rhombohedral Ca₂Ni₆GeC [R3̄m, #166], Co-on-Ni substitution, 1 in 24 by r2SCAN meta-GGA → density of states within about 0.4 eV of the Fermi level 0.489 states/eV per atom